With LC-ωPBE-D3(BJ)/SMD//B3LYP-D4, we obtain for the aqueous cleavage of the Si-O bond of Si(CH3)2(CH2OC(O)(C(CH3)(=CH2)))-OCH2CH3 by acid hydrolysis with H3O⁺ (associative attack at 1 molar etchant, with 3 more water molecules included explicitly) (remark: this method missed its lab check) a free energy of the pre-reaction complex with respect to the isolated reactants at 25 °C of 19.9 kJ/mol, a ΔG‡(TS1) vs. separated reactants (Si–O formation + H transfer, 25 °C) of 69.2 kJ/mol, a Gibbs energy of the addition intermediate at 25 °C measured from the isolated reactants of 56.6 kJ/mol, a ΔG‡ of the second TS (Si–O scission with H transfer, 25 °C) measured from the separated reactants of 69.2 kJ/mol and a Gibbs free energy change from the separated reactants to the product complex at 25 °C of 18.2 kJ/mol. With RPBE on r2SCAN+rVV10 geometries, we obtain for a shorted capacitor of wurtzite Al0.67Sc0.33N (0001) on Ti-ended TiN(111) and under Ru(0001) (8 cation planes thick, ordered alloy with zigzag chains of the rarer cation, rock-salt TiN and hcp Ru strained to fit the film, abrupt single-domain model, polarized toward the top interface) (remark: not checked against measurements; the bottom electrode is strained by up to 5.6%) an electric field across the film thickness (negative when opposing the polarisation) of 5.0 MV/cm. Calculations on SiHCl3 adsorbate on Mo5Si3(110), Si-terminated with rev-vdW-DF2 yield a change in zero-point energy upon adsorption of -0.01 eV, a total net Bader charge summed over the adsorbate atoms of -0.06 e, a Δφ on adsorption at 1.01 nm² per adsorbate of -0.11 eV and a highest-frequency harmonic mode of the adsorbate of 1997 cm-1. Calculations on Hf0.5Zr0.5O2 (Pbcn, SG 60) with titanium at 6.25% of cation sites (in-plane lattice fixed to the polar phase's (001) plane at -2% biaxial strain, most stable orientation of this phase, one Hf15Zr15Ti2O64 special quasirandom structure) with DFT (PBEsol) (remark: not checked against measurements) yield a pseudocubic short-axis length of 4.914 angstrom, a pseudocubic lattice parameter b_pc, with a_pc ≤ b_pc ≤ c_pc of 5.129 angstrom and a largest pseudocubic lattice parameter of 5.696 angstrom. With HSE06 hybrid DFT, we obtain for interstitial H near the interfaces of the ZrO2/SiO2/Si(001) structure (6.5 Å from interface 1 into the Si, upper Si(001)–SiO2 interface, q = +1: bonded to 2 Si, q = -1: bonded to 1 Si) (remark: one site in one model; a metastable level; its depth differs with its charge; this method missed its lab check; includes rebonding) a vertical trap level E_T − E_V(Si) for charge +1 → 0 of 1.13 eV, an E_relax after vertical transition (+1 → 0) of 0.22 eV, a vertical trap level E_T − E_V(Si) for charge 0 → +1 of 0.81 eV, an E_relax after vertical transition (0 → +1) of 0.10 eV and a ΔQ = (Σ m_i ΔR_i²)^½ between charge states +1 and 0 of 5.4 amu^½ Å. Calculations on one HCl molecule in hydrogenated amorphous SiC with 42 atomic percent hydrogen (simulated as Si40C44H60) (at one cell's bottleneck, in a ring of 10 Si and 10 C atoms, centred 1.63 Å from the nearest atom of the undisturbed glass, closest contact H to H 1.46 Å, at the transition state) with r2SCAN+rVV10 (remark: the glass is a bond-switching model; for the intact gas, which may also react with the glass) yield a highest harmonic frequency of the guest (host atoms fixed) of 2360 cm-1, a 2nd highest harmonic frequency of the guest (host atoms fixed) of 740 cm-1, an ω_harm of the guest (3rd highest mode, fixed host) of 520 cm-1, a harmonic wavenumber ν̃ of the 4th highest guest mode in a rigid glass matrix of 270 cm-1 and a harmonic wavenumber ν̃ of the 5th highest guest mode in a rigid glass matrix of 180 cm-1. Calculations on Cl replacing Se in 2H-tungsten diselenide with r2SCAN+rVV10 (remark: this charge state isn't settled) yield a closest chlorine–tungsten distance, charge state 0 of 2.50 angstrom and a Cl displacement from the ideal lattice site, charge state 0 of 0.08 angstrom. Calculations on a regular Si-Si bond with added H and OH near the interface of nitrided SiO2 on Si(001) (Si side of interface 1, d = 1.2 Å) with HISS (remark: one site in one model; one charge is only metastable; a lower structure may be missing; includes a wider rearrangement of the stack; the same calculation in HSE06 missed its lab check) yield a +2/0 CTL with respect to the VBM of Si of -0.37 eV and a +1/0 CTL with respect to the VBM of Si of -2.07 eV. With rev-vdW-DF2, we obtain for SiCl4 adsorbate on the clean (0001) surface of rhenium (molecularly adsorbed at 0.95 per nm²) (remark: at best metastable, as a reacted form is lower in r2SCAN+rVV10) a shortest Cl_ads–Re_surf bond distance of 2.84 angstrom. With r2SCAN+rVV10, we obtain for Si2H6/(2×2)-O/Ir(111) with a quarter monolayer of fcc-site O (coverage 0.98 per nm², reacted: split into SiOH (with O from the surface, on Ir), 4 × H (on Ir) and SiH (on Ir and O), 4 Si-H and 1 Si-Si bonds opened) a shortest Si_ads–Ir_surf bond distance of 2.36 angstrom, a shortest Si_ads–O_surf bond distance of 1.68 angstrom and a shortest H_ads–Ir_surf bond distance of 1.59 angstrom. With rev-vdW-DF2, we obtain for the reaction CH3C(O)CHC(O)CH2O* + O* → CH3C(O)CHC(O)CHO* + OH* on the Cu(111) surface a TS C···H distance (bond cleavage) of 1.30 angstrom, a H-O bond length in the transition state (forming bond) of 1.34 angstrom, a modulus of the imaginary harmonic frequency of the transition structure on a rigid slab of 1183 cm-1, a net QTAIM charge on the adsorbate in the transition state of -2.02 e and a ZPE difference between transition state and initial state of -0.16 eV. With rev-vdW-DF2//r2SCAN+rVV10, we obtain for the reaction O-H* + MoOF4 → O-MoF4(OH)* on Cu native-oxide surrogate, Cu2O(100) with 5.6 bridging OH per square nanometer (supercell area of 1.43 nm²) (remark: r2SCAN+rVV10 missed its lab check on barriers; an electron probably moves on adsorption) a reaction barrier from the adsorbed state of 1.16 eV.